Calculated properties

Q: What does r²SCAN+rVV10 give for Br/Ru(10$\bar{1}$0) with 4.4 Br atoms nm⁻² adsorbed on the originally clean surface (A = 0.92 nm² per surface cell) (remark: from a provisional projection; r2SCAN+rVV10's magnetism here may be an artefact)?
A: The mean Br-Ru ICOHP for added Br bonded to 2 Ru is -2.35 eV and the mean Br-Ru bond order (ICOBI) for added Br bonded to 2 Ru is 0.39.